{"compound": "4H-SiC", "space_group": "P63mc", "system": "Al on Si's site next to vanadium (V, which isn't a vacancy) on Si's site, 4H polytype, charge -1, spin 1/2, on the hexagonal site of Si and the quasi-cubic site of Si, about Cs symmetry, nucleus: V with 4 C at 1.92 to 1.98 Å, part of the defect and with the most spin", "method": "HSE06", "remark": "transition-metal guests' couplings missed their lab check; the orbital term is left out, and may be large", "weakest principal component of the vanadium-51 hyperfine coupling [MHz]": 28.8, "principal ⁵¹V hyperfine coupling constant of intermediate magnitude [MHz]": 30.5, "⁵¹V HFC tensor eigenvalue with the largest absolute value [MHz]": -251, "core-electron contribution to the ⁵¹V Fermi contact coupling [MHz]": -251}